Calculated properties

GGA-PBE run on NiMn [Amm2], at 15 GPa finished: total magnetic moment per atom = 0.00 μB/atom
r2SCAN meta-GGA run on hexagonal K2VGe3O9 [No. 176] finished: total magnetic moment per atom = 0.00 μB/atom
GGA-PBEsol run on tetragonal FeNi2Ge [No. 123], (001) plane strained biaxially by +2% (remark: not the ground state) finished: total magnetic moment per atom = 0.60 μB/atom
GGA-PBE run on cubic FeCoNi2 [No. 225] finished: total magnetic moment per atom = 1.42 μB/atom
r2SCAN meta-GGA run on cubic TiNbCo4 [No. 216] finished: total magnetic moment per atom = 0.89 μB/atom
SCAN run on tetragonal Co2Ni3Cu3 [No. 99] finished: total magnetic moment per atom = 0.70 μB/atom
vdW-DF run on tetragonal CoPtNi2 [No. 99] finished: total magnetic moment per atom = 0.83 μB/atom
PBE+D3(BJ) run on orthorhombic ordered FeS0.25Te0.75 [No. 25] finished: total magnetic moment per atom = 0.89 μB/atom
PW91 run on hexagonal BiVSe4 [No. 187] finished: total magnetic moment per atom = 0.16 μB/atom
r2SCAN meta-GGA run on tetragonal ordered Ni3Ga0.5Al0.5 [No. 123], under 1.5 GPa pressure finished: total magnetic moment per atom = 0.22 μB/atom
PBE+U run on GdYNi10 [Pmmm] finished: total magnetic moment per atom = 0.32 μB/atom
GGA-PBEsol run on tetragonal LaMnFeGe2 [No. 119], under uniaxial strain of +3% in the [110] direction finished: total magnetic moment per atom = 0.84 μB/atom
PBE+U run on orthorhombic CsPtNiF5 [No. 74] finished: total magnetic moment per atom = 0.00 μB/atom
rSCAN run on rhombohedral CrMoC2 [No. 166], (0001) plane strained biaxially by +2% finished: total magnetic moment per atom = 0.50 μB/atom
RPBE run on tetragonal Fe2Co3Ni3 [No. 115] finished: total magnetic moment per atom = 1.52 μB/atom
GGA-PBEsol run on orthorhombic FeVO4 [No. 65] finished: total magnetic moment per atom = 0.26 μB/atom
revPBE run on orthorhombic FeGeSSe [No. 26] (remark: not the ground state) finished: total magnetic moment per atom = 0.91 μB/atom
PBE+rVV10L run on tetragonal CrFeZnIn [No. 99], at the lattice parameters of CrFeZnAl finished: total magnetic moment per atom = 1.12 μB/atom
B3LYP run on monoclinic Co2SiWO7 [No. 8] finished: total magnetic moment per atom = 0.55 μB/atom
GGA-PBE run on hexagonal BaTiIr6Si4 [No. 191] finished: total magnetic moment per atom = 0.07 μB/atom
HSE06 hybrid DFT run on orthorhombic PbRuSe4 [No. 65] finished: total magnetic moment per atom = 0.00 μB/atom
PBE+U run on NaTi2V3O8 [Cm] finished: total magnetic moment per atom = 0.14 μB/atom
GGA-PBE run on rhombohedral CrRu3Si4 [No. 146] finished: total magnetic moment per atom = 0.20 μB/atom
DFT-LDA run on trigonal Hf3VS8 [No. 164], (0001) plane strained biaxially by -1% finished: total magnetic moment per atom = 0.08 μB/atom